{"formula": "3C-SiC", "sg": "F-43m", "case": "B on C's site, charge -1, no free-carrier scattering", "xc": "r²SCAN + T-matrix and Boltzmann transport", "remark": "this method missed its lab check on dopants that give free carriers; the defect's scattering is probably a little low; the change in the bonds probably reaches beyond the atoms calculated", "lattice thermal conductivity at room temperature for a defect concentration of 1 × 10¹⁷ cm⁻³ [W/m-K]": 505, "κ_lat(300 K) at a defect concentration of 1×10¹⁸ cm⁻³ [W/m-K]": 504, "phonon thermal conductivity at room temperature and a defect density of 1 × 10¹⁹ cm⁻³ [W/m-K]": 499, "phonon thermal conductivity at room temperature and a defect density of 1 × 10²⁰ cm⁻³ [W/m-K]": 457, "phonon thermal conductivity at room temperature and a defect density of 1 × 10²¹ cm⁻³ [W/m-K]": 314}